DFT results

| Formula | Symmetry | Method | Bulk modulus [GPa] |
|---|---|---|---|
| FeTi5Nb18O36 | P3, no. 143 | r2SCAN+U | 163 |
| Ca2CdSe3 | P3m1, no. 156 | r2SCAN+rVV10 | 40 |
| WCr2 | I4/mmm, no. 139 | r2SCAN | 184 |
| HfZrCuSi4 | Cmcm, no. 63 | r2SCAN | 137 |
| NaNi3O5 | Pnma | r2SCAN | 131 |
| InSn3Te4 | P4/mmm, no. 123 | r2SCAN+rVV10 | 47 |
| Heusler Au2ZrIn | - | r2SCAN | 138 |
| Fe8Al3 | C2/m | r2SCAN | 149 |
| TiPdAu2 | Pmmn, no. 59 | r2SCAN | 173 |
| Pb15CoS48 | Cm | r2SCAN+rVV10 | 18 |
| ZnAlON | Pca2_1, no. 29 | r2SCAN | 177 |
| Li2HfSe3 | C2/m, no. 12 | r2SCAN+rVV10 | 46 |